When Sr2ScGaO5 (Ima2) is calculated with HSE06, on the structure from r2SCAN, of the electrons alone, at long wavelengths, the birefringence Δn calculated with HSE06 is 0.028 and the HSE06 refractive index is 1.859.
When SrGe5(P2Se6)3 (Pc) is calculated with HSE06, on the structure from r2SCAN+rVV10, of the electrons alone, at long wavelengths, the birefringence Δn calculated with HSE06 is 0.213 and the HSE06 refractive index is 2.743.
When GdTaO3 (Amm2) is calculated with HSE06, on the structure from r2SCAN, of the electrons alone, at long wavelengths, the birefringence Δn calculated with HSE06 is 0.716 and the HSE06 refractive index is 2.514.
When SrBe(CN2)2 (Pnma) is calculated with HSE06, on the structure from r2SCAN+rVV10, of the electrons alone, at long wavelengths, the birefringence Δn calculated with HSE06 is 0.439 and the HSE06 refractive index is 1.803.
We ran HSE06, on the structure from r2SCAN, of the electrons alone, at long wavelengths on Ti6Sn7O26 (P2_1) and found that its birefringence Δn calculated with HSE06 is 0.123 and its HSE06 refractive index is 2.152.
We ran HSE06, on the structure from r2SCAN, of the electrons alone, at long wavelengths on YTiNbO6 (P2_1/c) and found that its birefringence Δn calculated with HSE06 is 0.102 and its HSE06 refractive index is 2.146.
We ran HSE06, on the structure from r2SCAN, of the electrons alone, at long wavelengths on delafossite-type CuNbN2 and found that its birefringence Δn calculated with HSE06 is 0.556 and its HSE06 refractive index is 3.453.
When La2Ti4O11 (P31c) is calculated with HSE06, on the structure from r2SCAN, of the electrons alone, at long wavelengths, the birefringence Δn calculated with HSE06 is 0.067 and the HSE06 refractive index is 2.360.
We ran HSE06, on the structure from r2SCAN+rVV10, of the electrons alone, at long wavelengths on HfNbONS2 (R3m) and found that its birefringence Δn calculated with HSE06 is 0.799 and its HSE06 refractive index is 2.884.
When NaAsP2O7 (P1) is calculated with HSE06, on the structure from r2SCAN, of the electrons alone, at long wavelengths, the birefringence Δn calculated with HSE06 is 0.091 and the HSE06 refractive index is 1.697.
In the lab, SnS2 (CdI2 type, P-3m1) shows a size of the birefringence of 0.69 (single crystal, at 690 nm). In the lab, SnS2 (P-3m1) shows a refractive index of 2.16 (along c). We ran HSE06, on the structure from r2SCAN+rVV10, of the electrons alone, at long wavelengths on SnS2 (R-3m) and found that its birefringence Δn calculated with HSE06 is 0.491 and its HSE06 refractive index is 2.536.
When La3Ti2Ge4N11 (P4) is calculated with HSE06, on the structure from r2SCAN, of the electrons alone, at long wavelengths, the birefringence Δn calculated with HSE06 is 0.019 and the HSE06 refractive index is 2.384.